{"formula": "benzene adsorbed on Si(111), with one H on each top Si atom", "case": "coverage 0.87 per nm², intact", "xc": "RPBE-D3//r2SCAN+rVV10", "remark": "not checked against measurements", "adsorption energy, defined as E(adsorbate/surface) − E(surface) − E(free adsorbate) [eV]": -0.33}
{"formula": "AlH2(CH2CHCH2) on Al-terminated NiAl(100)", "xc": "r2SCAN+rVV10//rev-vdW-DF2", "remark": "the same calculation in rev-vdW-DF2 missed its lab check; some starts fell apart, so it may be short-lived", "energy of adsorption (negative = exothermic) [eV]": -3.58, "formation energy referenced to solid Al and gas-phase CH4 and H2 [eV]": 0.93}
{"formula": "SiH3N(CH3)2 adsorbed on Si-terminated CoSi2(111) precovered with 4.0 (Cp) per nm²", "case": "1.49 nm² cell", "xc": "rev-vdW-DF2", "remark": "this method missed its lab check on clean surfaces; an adsorbed state may be short-lived; the layer has a lower arrangement that the search missed", "energy of adsorption (negative = exothermic) [eV]": -0.52}
{"formula": "AlH3(N(CH3)3) adsorbed on Al-terminated Al3Ti(110) precovered with 10.0 Cl per nm²", "case": "1.4 nm² cell", "xc": "optB88-vdW//rev-vdW-DF2", "remark": "the same calculation in rev-vdW-DF2 missed its lab check on clean surfaces; the surface itself rearranges; an adsorbed state may be short-lived; it may split as it lands; the layer has a lower arrangement that the search missed; may include a further rebuilding of the surface", "energy of adsorption (negative = exothermic) [eV]": -1.52, "change in E_ads with respect to the pristine surface (positive = less strongly bound) [eV]": -0.14}
{"formula": "(CH3)2NNH2* on Br-precovered Mo(110), 5.3 Br nm⁻²", "case": "1.12 nm² cell", "xc": "rev-vdW-DF2", "remark": "this method missed its lab check on clean surfaces", "energy of adsorption (negative = exothermic) [eV]": -1.10, "change in E_ads with respect to the pristine surface (positive = less strongly bound) [eV]": 0.68}
{"formula": "SiMe3(NMe2) adsorbed on hydroxylated MgO(111), with 13.1 bridging OH per nm²", "case": "coverage 1.09 per nm², intact", "xc": "r2SCAN+rVV10", "remark": "not checked against measurements", "adsorption energy, defined as E(adsorbate/surface) − E(surface) − E(free adsorbate) [eV]": -0.64}
{"formula": "adsorbed SiH2I2 on the Ni-terminated δ-phase Ni2Si(100) slab (lattice parameters b < a < c) with a preadsorbed Cl coverage of 5.7 nm⁻²", "case": "1.05 nm² cell", "xc": "r2SCAN+rVV10//rev-vdW-DF2", "remark": "the same calculation in rev-vdW-DF2 missed its lab check on clean surfaces; an adsorbed state may be short-lived; it may split as it lands", "energy of adsorption (negative = exothermic) [eV]": -1.65}
{"formula": "I(ads) on Rh(111) predosed with Cl to 7.0 atoms per nm²", "case": "1.01 nm² cell", "xc": "optB88-vdW//rev-vdW-DF2", "remark": "the same calculation in rev-vdW-DF2 missed its lab check on clean surfaces", "energy of adsorption (negative = exothermic) [eV]": -2.17, "change in E_ads with respect to the pristine surface (positive = less strongly bound) [eV]": 1.14}
{"formula": "Ru(tmm)(CO)3 adsorbed on Ru(10-15) precovered with 8.9 CO per nm²", "case": "1.69 nm² cell, tmm: trimethylenemethane", "xc": "r2SCAN+rVV10//rev-vdW-DF2", "remark": "the same calculation in rev-vdW-DF2 missed its lab check on clean surfaces; an adsorbed state may be short-lived", "energy of adsorption (negative = exothermic) [eV]": -3.65}
{"formula": "O2 on Al-terminated Ni2Al3(10-11)", "xc": "RPBE//rev-vdW-DF2", "remark": "the same calculation in rev-vdW-DF2 missed its lab check; some starts fell apart, so it may be short-lived", "energy of adsorption (negative = exothermic) [eV]": -3.30, "ΔE_form (ref. H2O(g) and H2(g)) [eV]": 1.43}
{"formula": "InMe3 adsorbed on AlN(10-10), with one F on each top Al and one H on each top N", "case": "coverage 1.08 per nm², intact", "xc": "rev-vdW-DF2//r2SCAN+rVV10", "remark": "not checked against measurements", "adsorption energy, defined as E(adsorbate/surface) − E(surface) − E(free adsorbate) [eV]": -0.60}
{"formula": "Ir(C2H4)2(acac) adsorbed on Ir(111) precovered with 2.5 acac per nm²", "case": "1.61 nm² cell, acac: acetylacetonate", "xc": "RPBE//rev-vdW-DF2", "remark": "the same calculation in rev-vdW-DF2 missed its lab check on clean surfaces", "energy of adsorption (negative = exothermic) [eV]": 0.53}
{"formula": "AlH(CH3)2(ads) on RuAl(100) (Al-term., 11.2 CO/nm² preadsorbed)", "case": "1.07 nm² cell", "xc": "RPBE//rev-vdW-DF2", "remark": "the same calculation in rev-vdW-DF2 missed its lab check on clean surfaces; an adsorbed state may be short-lived", "energy of adsorption (negative = exothermic) [eV]": 0.15}
{"formula": "aniline adsorbed on α-cristobalite SiO2(101) with 4.9 Si-H per nm²", "case": "coverage 0.61 per nm², intact", "xc": "rev-vdW-DF2//r2SCAN+rVV10", "remark": "not checked against measurements", "adsorption energy, defined as E(adsorbate/surface) − E(surface) − E(free adsorbate) [eV]": -0.42}
{"formula": "MoI4 adsorbed on Si-terminated tetragonal MoSi2(112) precovered with 16.9 Si per nm²", "case": "1.24 nm² cell", "xc": "RPBE//rev-vdW-DF2", "remark": "the same calculation in rev-vdW-DF2 missed its lab check on clean surfaces; the surface itself rearranges; the layer rearranges into a lower form than its reference; the layer has a lower arrangement that the search missed", "energy of adsorption (negative = exothermic) [eV]": -1.37}
{"formula": "atomic I adsorbed on Ni/Si-terminated NiSi(111) precovered with 1.9 dmap per nm²", "case": "1.54 nm² cell, dmap: 1-dimethylamino-2-propoxide", "xc": "RPBE//rev-vdW-DF2", "remark": "the same calculation in rev-vdW-DF2 missed its lab check on clean surfaces; the layer has a lower arrangement that the search missed", "energy of adsorption (negative = exothermic) [eV]": -2.94}
{"formula": "Ti(CH3CH(CH3)O)4 adsorbed on Si-terminated C54-TiSi2(111) precovered with 7.7 CH3 per nm²", "case": "1.82 nm² cell", "xc": "RPBE//rev-vdW-DF2", "remark": "the same calculation in rev-vdW-DF2 missed its lab check on clean surfaces; the surface itself rearranges; an adsorbed state may be short-lived", "energy of adsorption (negative = exothermic) [eV]": 0.48}
{"formula": "Sn(NMe2)4 adsorbed on hydroxylated bixbyite In2O3(111), with 3.4 bridging OH per nm²", "case": "coverage 0.56 per nm², intact", "xc": "ωB97M-V//r2SCAN+rVV10", "remark": "not checked against measurements; a bond of the surface opens", "adsorption energy, defined as E(adsorbate/surface) − E(surface) − E(free adsorbate) [eV]": -2.25}
{"formula": "ScCl3/ScSi(010) (Sc/Si-terminated, axis convention c < a < b)", "xc": "rev-vdW-DF2", "remark": "this method missed its lab check", "energy of adsorption (negative = exothermic) [eV]": -3.99, "formation energy referenced to solid Sc and gas-phase HCl and H2 [eV]": -8.31}
{"formula": "SiH2Cl2 adsorbed on Ge(100)-(2×1) with one SH and one H per dimer, all SH on the same side of the row", "case": "coverage 0.78 per nm², intact", "xc": "r2SCAN+rVV10", "remark": "not checked against measurements", "adsorption energy, defined as E(adsorbate/surface) − E(surface) − E(free adsorbate) [eV]": -0.38}
{"formula": "Ta(NtBu)(NEt2)3 adsorbed on hydroxylated rutile SnO2(110), with 4.7 terminal OH and 4.7 bridging OH per nm²", "case": "coverage 0.58 per nm², intact", "xc": "RPBE-D3//r2SCAN+rVV10", "remark": "not checked against measurements; the gap nearly closes, so it's sensitive to the cell and method; depends on the slab's thickness; at best metastable, as a reacted form is lower in r2SCAN+rVV10", "adsorption energy, defined as E(adsorbate/surface) − E(surface) − E(free adsorbate) [eV]": -1.09}
{"formula": "Al(CH3)3 on the Al/Ir-terminated (110) surface of IrAl at an initial Cl coverage of 7.8 atoms nm⁻²", "case": "1.02 nm² cell", "xc": "rev-vdW-DF2", "remark": "this method missed its lab check on clean surfaces; the layer rearranges into a higher form than its reference, and a lower one may exist; it may split as it lands", "energy of adsorption (negative = exothermic) [eV]": -0.87}
{"formula": "otherwise bare TiC(100) slab with adsorbed methanol", "case": "coverage 0.82 per nm², intact", "xc": "vdW-DF2", "remark": "the same calculation in r2SCAN+rVV10 missed its lab check", "adsorption energy, defined as E(adsorbate/surface) − E(surface) − E(free adsorbate) [eV]": -0.67}
{"formula": "Si(OEt)4 adsorbed on bare monoclinic HfO2(001)", "case": "coverage 0.95 per nm², intact", "xc": "rev-vdW-DF2//r2SCAN+rVV10", "remark": "not checked against measurements; partly dissociated, with a bond stretched by over 18%; the surface is metastable, as it has a lower form; at best metastable, as a reacted form is lower in r2SCAN+rVV10", "adsorption energy, defined as E(adsorbate/surface) − E(surface) − E(free adsorbate) [eV]": -3.02}